Simulation summary

Formula, System, Functional, Remark, Result
low-density amorphous InGaZnO4 (4.75 g/cm³), "O atom (bonded to 2 Ga and 1 Zn; 2.88 Å from the defect) at an O vacancy holding one H (charge +1; as H on metal; the missing O was bonded to 2 In and 1 Ga; nearest metals Ga at 1.9 Å, In at 2.4 Å, In at 2.9 Å, Zn at 3.3 Å and Zn at 4.0 Å)", DFT (r2SCAN), such values missed their lab check; a learned potential made the glass, ¹⁷O quadrupolar coupling constant C_Q 4.60 MHz; asymmetry parameter of the nuclear quadrupole interaction 0.75
amorphous In-Ga-O with In:Ga = 3:1, "O atom (bonded to 2 In and 1 Ga; 3.43 Å from the defect) at an O vacancy holding one H (charge +1; as H on metal; the missing O was bonded to 1 In and 2 Ga; nearest metals Ga at 2.1 Å, In at 2.3 Å, Ga at 2.7 Å, Ga at 3.3 Å and In at 3.5 Å)", HSE06 on r2SCAN geometries, such values missed their lab check; a learned potential made the glass, ¹⁷O quadrupolar coupling constant C_Q 6.00 MHz
amorphous In-Ga-O with In:Ga = 1:5, "O atom (bonded to 3 Ga at 1.80 to 1.95 Å), non-defective cell, melt-quench realization 2", DFT (r2SCAN), such values missed their lab check; a learned potential made the glass, ¹⁷O quadrupolar coupling constant C_Q 4.80 MHz; asymmetry parameter of the nuclear quadrupole interaction 0.21
amorphous 1:3:2 indium-gallium-zinc oxide, "O atom (bonded to 2 Ga and 1 Zn; 2.67 Å from the defect) at interstitial H (charge +1; as a hydroxyl; nearest metals Zn at 2.4 Å, In at 2.5 Å, In at 2.8 Å, Ga at 2.9 Å and Zn at 2.9 Å)", DFT (r2SCAN), such values missed their lab check; a learned potential made the glass, ¹⁷O quadrupolar coupling constant C_Q 6.02 MHz; asymmetry parameter of the nuclear quadrupole interaction 0.46
amorphous In-Ga-Zn oxide (In:Ga:Zn = 10:1:1), "O atom (bonded to 4 In at 2.14 to 2.24 Å), defect-free, quenched sample 2", DFT (r2SCAN), such values missed their lab check; a learned potential made the glass, ¹⁷O quadrupolar coupling constant C_Q -2.54 MHz; asymmetry parameter of the nuclear quadrupole interaction 0.47
amorphous In-Zn-O with In:Zn = 1:1, "O atom (bonded to 4 In at 2.10 to 2.18 Å), non-defective cell, melt-quench realization 2", LAK on r2SCAN geometries, "such values missed their lab check; a learned potential made the glass; the sign means little, as η is near 1", ¹⁷O quadrupolar coupling constant C_Q 1.45 MHz
amorphous 1:2:1 indium-gallium-zinc oxide, "O atom (bonded to 1 In and 2 Ga; 3.93 Å from the defect) at an O vacancy holding one H (charge +1; as H on metal; the missing O was bonded to 1 Ga and 3 Zn; nearest metals Zn at 1.7 Å, Zn at 1.9 Å, Zn at 2.1 Å, Ga at 2.7 Å and In at 3.5 Å)", HSE06 on r2SCAN geometries, such values missed their lab check; a learned potential made the glass, ¹⁷O quadrupolar coupling constant C_Q 4.75 MHz
amorphous In-Ga-Zn oxide (In:Ga:Zn = 4:2:3), "O atom (bonded to 2 In and 2 Ga; 3.37 Å from the defect) at an O vacancy holding one H (charge -1; as H on metal; the missing O was bonded to 2 In and 2 Ga; nearest metals In at 1.5 Å, Zn at 1.7 Å, In at 2.3 Å, Ga at 2.8 Å and Ga at 3.7 Å)", HSE06 on r2SCAN geometries, "such values missed their lab check; a learned potential made the glass; metals trap two of the electrons, and in HSE06 such forms are almost never as stable as charge +1", ¹⁷O quadrupolar coupling constant C_Q 2.80 MHz
amorphous In-Zn-O with In:Zn = 1:5, "O atom (bonded to 1 In and 3 Zn; 3.44 Å from the defect) at interstitial H (charge -1; as H on metal; nearest metals Zn at 1.6 Å, Zn at 1.7 Å, Zn at 2.7 Å, Zn at 2.7 Å and Zn at 2.8 Å)", DFT (r2SCAN), "such values missed their lab check; a learned potential made the glass; usually not the lowest form at this charge; the sign means little, as η is near 1", ¹⁷O quadrupolar coupling constant C_Q -2.75 MHz; asymmetry parameter of the nuclear quadrupole interaction 0.90
amorphous In-Ga-Zn oxide (In:Ga:Zn = 1:1:4), "O atom (bonded to 1 In and 3 Zn; 3.34 Å from the defect) at an O vacancy holding one H (charge -1; as H on metal; the missing O was bonded to 4 Zn; nearest metals Zn at 1.5 Å, Zn at 1.7 Å, In at 2.1 Å, Zn at 2.7 Å and Zn at 3.3 Å)", LAK on r2SCAN geometries, "such values missed their lab check; a learned potential made the glass; it may ionize in a larger cell; metals trap two of the electrons, and in HSE06 such forms are almost never as stable as charge +1", ¹⁷O quadrupolar coupling constant C_Q 2.78 MHz
amorphous Ga-Zn-O with Ga:Zn = 1:1, "O atom (bonded to 4 Zn; 3.13 Å from the defect) at an O vacancy (charge +2; the missing O was bonded to 2 Ga and 2 Zn; nearest metals Ga at 2.5 Å, Zn at 2.6 Å, Zn at 3.0 Å, Ga at 3.1 Å and Zn at 3.1 Å)", DFT (r2SCAN), such values missed their lab check; a learned potential made the glass, ¹⁷O quadrupolar coupling constant C_Q 1.98 MHz; asymmetry parameter of the nuclear quadrupole interaction 0.29
amorphous 3:2:1 indium-gallium-zinc oxide, "O atom (bonded to 1 In and 2 Ga; 3.38 Å from the defect) at interstitial H (charge +1; as a hydroxyl; nearest metals In at 2.6 Å, Ga at 2.6 Å, In at 2.8 Å, In at 3.1 Å and In at 3.1 Å)", DFT (r2SCAN), such values missed their lab check; a learned potential made the glass; includes a lasting rearrangement of the glass, ¹⁷O quadrupolar coupling constant C_Q 6.06 MHz; asymmetry parameter of the nuclear quadrupole interaction 0.24
amorphous In-Zn-O with In:Zn = 1:2, "O atom (bonded to 2 In and 2 Zn; 2.86 Å from the defect) at an O vacancy holding two H (charge +2; as one H on metal and a hydroxyl; the missing O was bonded to 2 In and 2 Zn; nearest metals Zn at 2.0 Å, In at 2.1 Å, In at 2.6 Å, Zn at 3.0 Å and Zn at 3.0 Å)", HSE06 on r2SCAN geometries, such values missed their lab check; a learned potential made the glass, ¹⁷O quadrupolar coupling constant C_Q 2.18 MHz
amorphous In-Ga-Zn oxide (In:Ga:Zn = 2:1:3), "O atom (bonded to 2 In and 1 Zn at 1.92 to 2.08 Å), defect-free, quenched sample 2", LAK on r2SCAN geometries, such values missed their lab check; a learned potential made the glass, ¹⁷O quadrupolar coupling constant C_Q 4.66 MHz
amorphous Ga-Zn-O with Ga:Zn = 2:1, "O atom (bonded to 3 Ga at 1.83 to 2.03 Å), non-defective cell, melt-quench realization 1", HSE06 on r2SCAN geometries, such values missed their lab check; a learned potential made the glass, ¹⁷O quadrupolar coupling constant C_Q 6.10 MHz
glassy In2O3, "O atom (bonded to 4 In; 2.92 Å from the defect) at an O vacancy holding one H (charge +1; as H on metal; the missing O was bonded to 3 In; nearest metals In at 1.9 Å, In at 2.0 Å, In at 2.9 Å, In at 3.6 Å and In at 3.7 Å)", DFT (r2SCAN), such values missed their lab check; a learned potential made the glass, ¹⁷O quadrupolar coupling constant C_Q -3.02 MHz; asymmetry parameter of the nuclear quadrupole interaction 0.17
amorphous In-Ga-Zn oxide (In:Ga:Zn = 2:1:2), "O atom (bonded to 3 In; 2.96 Å from the defect) at an O vacancy holding two H (charge +2; as one H on metal and a hydroxyl; the missing O was bonded to 3 In and 1 Ga; nearest metals Ga at 1.8 Å, In at 2.3 Å, In at 2.5 Å, In at 2.5 Å and Ga at 3.6 Å)", HSE06 on r2SCAN geometries, such values missed their lab check; a learned potential made the glass, ¹⁷O quadrupolar coupling constant C_Q 5.81 MHz
amorphous 3:1:1 indium-gallium-zinc oxide, "O atom (bonded to 4 In; 2.85 Å from the defect) at an O vacancy (charge 0; the missing O was bonded to 3 In; nearest metals In at 1.7 Å, In at 1.8 Å, In at 2.2 Å, In at 3.2 Å and Ga at 3.6 Å)", LAK on r2SCAN geometries, such values missed their lab check; a learned potential made the glass, ¹⁷O quadrupolar coupling constant C_Q 1.82 MHz
amorphous 2:1:1 indium-gallium-zinc oxide, "O atom (bonded to 1 In and 2 Ga at 1.81 to 2.12 Å), non-defective cell, melt-quench realization 1", r2SCAN with semicore states, such values missed their lab check; a learned potential made the glass, ¹⁷O quadrupolar coupling constant C_Q 5.23 MHz
amorphous In-Ga-Zn oxide (In:Ga:Zn = 5:1:6), "O atom (bonded to 2 In and 2 Zn; 2.53 Å from the defect) at interstitial H (charge -1; as a hydroxyl; nearest metals Zn at 2.3 Å, In at 2.6 Å, In at 2.8 Å, Zn at 2.9 Å and In at 2.9 Å)", LAK on r2SCAN geometries, "such values missed their lab check; a learned potential made the glass; it may ionize in a larger cell; metals trap two of the electrons, and in HSE06 such forms are almost never as stable as charge +1", ¹⁷O quadrupolar coupling constant C_Q 1.51 MHz
amorphous 3:1:2 indium-gallium-zinc oxide, "O atom (bonded to 3 In and 1 Zn; 2.52 Å from the defect) at an O vacancy (charge +2; the missing O was bonded to 3 In and 1 Ga; nearest metals Ga at 2.2 Å, In at 2.3 Å, In at 2.4 Å, In at 2.5 Å and Zn at 3.2 Å)", DFT (r2SCAN), such values missed their lab check; a learned potential made the glass, ¹⁷O quadrupolar coupling constant C_Q 2.08 MHz; asymmetry parameter of the nuclear quadrupole interaction 0.77
amorphous In-Ga-Zn oxide (In:Ga:Zn = 4:1:1), "O atom (bonded to 4 In; 2.87 Å from the defect) at interstitial H (charge -1; as a hydroxyl; nearest metals Ga at 2.3 Å, In at 2.4 Å, In at 2.6 Å, Zn at 2.7 Å and In at 2.7 Å)", HSE06 on r2SCAN geometries, "such values missed their lab check; a learned potential made the glass; metals trap two of the electrons, and in HSE06 such forms are almost never as stable as charge +1", ¹⁷O quadrupolar coupling constant C_Q 2.37 MHz
amorphous In-Ga-Zn oxide (In:Ga:Zn = 1:4:1), "O atom (bonded to 3 Ga; 1.96 Å from the defect) at an O vacancy (charge +2; the missing O was bonded to 3 Ga; nearest metals Ga at 1.8 Å, Ga at 2.1 Å, Ga at 2.3 Å, In at 2.8 Å and Ga at 3.3 Å)", LAK on r2SCAN geometries, such values missed their lab check; a learned potential made the glass; includes a lasting rearrangement of the glass, ¹⁷O quadrupolar coupling constant C_Q 5.16 MHz
amorphous In-Ga-O with In:Ga = 1:1, "O atom (bonded to 2 In and 2 Ga; 3.17 Å from the defect) at interstitial H (charge +1; as a hydroxyl; nearest metals Ga at 2.4 Å, In at 2.6 Å, In at 2.6 Å, In at 2.9 Å and In at 3.2 Å)", DFT (r2SCAN), such values missed their lab check; a learned potential made the glass, ¹⁷O quadrupolar coupling constant C_Q 3.62 MHz; asymmetry parameter of the nuclear quadrupole interaction 0.24
amorphous In-Zn oxide (In:Zn = 2:1), "O atom (bonded to 4 In; 3.12 Å from the defect) at interstitial H (charge -1; as a hydroxyl; nearest metals In at 2.5 Å, Zn at 2.6 Å, In at 2.7 Å, In at 2.9 Å and In at 2.9 Å)", DFT (r2SCAN), "such values missed their lab check; a learned potential made the glass; it may ionize in a larger cell; metals trap two of the electrons, and in HSE06 such forms are almost never as stable as charge +1; includes a lasting rearrangement of the glass", ¹⁷O quadrupolar coupling constant C_Q 2.34 MHz; asymmetry parameter of the nuclear quadrupole interaction 0.83
amorphous 1:3:6 indium-gallium-zinc oxide, "O atom (bonded to 1 In, 1 Ga and 1 Zn at 1.86 to 2.15 Å), non-defective cell, melt-quench realization 1", HSE06 on r2SCAN geometries, such values missed their lab check; a learned potential made the glass, ¹⁷O quadrupolar coupling constant C_Q 4.27 MHz
glassy Ga2O3, "O atom (bonded to 3 Ga; 3.50 Å from the defect) at interstitial H (charge -1; as a hydroxyl; nearest metals Ga at 2.4 Å, Ga at 2.6 Å, Ga at 2.7 Å, Ga at 2.8 Å and Ga at 2.9 Å)", HSE06 on r2SCAN geometries, "such values missed their lab check; a learned potential made the glass; metals trap two of the electrons, and in HSE06 such forms are almost never as stable as charge +1; includes a lasting rearrangement of the glass", ¹⁷O quadrupolar coupling constant C_Q 5.76 MHz
amorphous Ga-Zn-O with Ga:Zn = 1:5, "O atom (bonded to 1 Ga and 2 Zn; 3.02 Å from the defect) at an O vacancy holding one H (charge -1; as H on metal; the missing O was bonded to 4 Zn; nearest metals Zn at 1.4 Å, Zn at 1.6 Å, Zn at 1.8 Å, Zn at 2.2 Å and Zn at 3.6 Å)", HSE06 on r2SCAN geometries, "such values missed their lab check; a learned potential made the glass; metals trap two of the electrons, and in HSE06 such forms are almost never as stable as charge +1; the sign means little, as η is near 1", ¹⁷O quadrupolar coupling constant C_Q 3.56 MHz